La2Ni2Al (space group C2/c), (001) surface, ending in half a plane of Al over La by r2SCAN → E_surf 1.17 J/m^2
MgNb2O6 (space group P42/mnm), (110) surface, ending in 2 O over O, from the bulk band edges by r2SCAN → CBM depth below vacuum 4.96 eV